Computed values

1. NaY(BH4)4 (C2221): DFT-r2SCAN crystallographic density Dx 1.20 g/cc
2. BaAu2F12 (P-4m2): r²SCAN+rVV10 (remark: elastically unstable) crystallographic density Dx 5.00 g/cc
3. IrRuLaBa3O9 (P63mc): DFT-r2SCAN crystallographic density Dx 7.11 g/cc
4. La5Pb3C (P63/mcm): DFT-r2SCAN crystallographic density Dx 7.86 g/cc
5. gamma-Cu3Sn (Fm-3m): DFT-r2SCAN (remark: elastically unstable) crystallographic density Dx 9.13 g/cc [lab value: Cu3Sn (phase not stated): density 8.9 g/cm³ (298 K)]
6. Sn4CuIr3Ba2 (P-4m2): DFT-r2SCAN crystallographic density Dx 9.82 g/cc
7. Ru6VSi5 (Cmmm): DFT-r2SCAN crystallographic density Dx 8.82 g/cc
8. TiO5Se (Pnma): DFT-r2SCAN crystallographic density Dx 3.29 g/cc
9. Bi6SnO12 (R-3): DFT-r2SCAN crystallographic density Dx 9.06 g/cc
10. YSe2 (Immm): r²SCAN+rVV10 crystallographic density Dx 5.39 g/cc
11. Rh2FeSn (Fm-3m): DFT-r2SCAN (remark: elastically unstable) crystallographic density Dx 10.5 g/cc
12. AuNb3 (Pm-3n): DFT-r2SCAN crystallographic density Dx 11.1 g/cc
13. Ca3Sr2Si4 (P21/c): DFT-r2SCAN crystallographic density Dx 2.75 g/cc
14. BiLuBa2O6 (R-3): DFT-r2SCAN crystallographic density Dx 8.09 g/cc
15. AlGa3Ni9Mn3 (Pm-3m): DFT-r2SCAN (remark: elastically unstable) crystallographic density Dx 8.19 g/cc
16. Mo3Te2Se4 (P3m1): r²SCAN+rVV10 crystallographic density Dx 6.92 g/cc